Simulation summary

## dimolybdenum carbide (Mo2C) [Pnnm], (010) face, 5.2 Å film
optB88-vdW results
remark: doubtful: it includes the strain energy of another functional's geometry
surface energy γ: 3.17 J/m²

## MgLa2Co2 [C2/m], (010) face, 11.4 Å film
r²SCAN results
surface energy γ: 0.88 J/m²

## PtAu5Cu6 [Immm], (001) face, 5.9 Å film
HSE06 results
remark: doubtful: it includes the strain energy of another functional's geometry
surface energy γ: 1.21 J/m²

## MnCo2 [Cmcm], (001) surface, 3.9 Å film
MEAM (force field) results
surface energy γ: 1.69 J/m²